DFT results

α-quartz silicon(IV) oxide (space group P3221, trigonal), -0.8% (0001) biaxial strain by SCAN (remark: doubtful: it includes the strain energy of another functional's geometry) → energy relative to the unstrained structure 2.217 meV atom⁻¹
ordered Si0.125Ge0.875 (space group Amm2, orthorhombic), +2.4% shear deformation between [100] and [010] by PET-OMat-S (machine-learned potential) → energy relative to the unstrained structure 1.445 meV atom⁻¹, stress in shear 0.797 GPa